DFT results

[r2SCAN+rVV10] Mg cluster with 4 atoms on Pt(111), lowest-energy 3D or upright configuration (remark: the program warned about an electronic state): closest Mg···Mg contact within the cluster = 3.05 Å, minimum distance to surface Pt atoms = 2.50 Å, net Bader charge of the cluster = 3.54 e, net spin magnetisation of the cluster by Hirshfeld partitioning = 0.9 μB, cluster adhesion energy referenced to the unrelaxed gas-phase cluster in its supported shape (positive means bound) = 9.01 eV
[r2SCAN+rVV10] Mg_5 cluster on Ru(0001) fully covered with H occupying the fcc hollow sites, lowest-energy structure lying parallel to the surface: closest Mg···Mg contact within the cluster = 2.95 Å, minimum distance to surface H atoms = 2.00 Å, net Bader charge of the cluster = 4.87 e, net spin magnetisation of the cluster by Hirshfeld partitioning = 0.0 μB, cluster adhesion energy referenced to the unrelaxed gas-phase cluster in its supported shape (positive means bound) = 7.86 eV
[r2SCAN+rVV10] Mg_5 supported on hydroxylated α-Al2O3 (0001) with 15.3 bridging OH/nm², lowest-energy 3D or upright configuration: closest Mg···Mg contact within the cluster = 2.84 Å, minimum distance to surface O atoms = 2.10 Å, net Bader charge of the cluster = 0.37 e, net spin magnetisation of the cluster by Hirshfeld partitioning = 0.1 μB, cluster adhesion energy referenced to the unrelaxed gas-phase cluster in its supported shape (positive means bound) = 2.65 eV
[r2SCAN+rVV10] a 3-atom Mg cluster on bare monoclinic HfO2(-111), lowest heaped or upright form: closest Mg···Mg contact within the cluster = 2.87 Å, minimum distance to surface O atoms = 1.95 Å, net spin magnetisation of the cluster by Hirshfeld partitioning = 0.2 μB, cluster adhesion energy referenced to the unrelaxed gas-phase cluster in its supported shape (positive means bound) = 2.99 eV